t-Hf0.5Zr0.5O2 (101) slab in vacuum (P42/nmc, 6 cation layers), indexed on a 3.6 × 3.6 × 5.2 Å cell, Hf and Zr in alternate planes, bare, doped with 2 N for O and 1 O vacancy per 45 Å² cell, dopants in the middle layers | LDA on r2SCAN+rVV10 geometries (remark: not checked against measurements; the doped film is only metastable; includes a rearrangement of a face) | absolute change on doping in the vacuum-level difference between the two faces 0.26 eV